compound & space group & method & result \\
\hline
Ba$_{3}$Sc$_{10}$Ru$_{8}$ & #123 & r2SCAN & density 5.15 g cm⁻³; energy above the lowest-energy combination of other phases 46 meV per atom; cohesive energy per atom 5.05 eV atom⁻¹; density of states at the Fermi energy 0.71 per eV per atom \\
Mg$_{3}$CdBeTe$_{5}$ & #4 & r2SCAN+rVV10 & density 4.45 g cm⁻³; energy above the lowest-energy combination of other phases 19 meV per atom; cohesive energy per atom 3.11 eV atom⁻¹ \\
Gd$_{7}$HfV$_{7}$SiO$_{32}$ & #8 & HSE06 & density 5.65 g cm⁻³; energy above the lowest-energy combination of other phases 27 meV per atom \\
Hf$_{2}$OsSi$_{2}$ & #12 & r2SCAN & density 12.11 g cm⁻³; energy above the lowest-energy combination of other phases 46 meV per atom; cohesive energy per atom 6.88 eV atom⁻¹; density of states at the Fermi energy 0.30 per eV per atom \\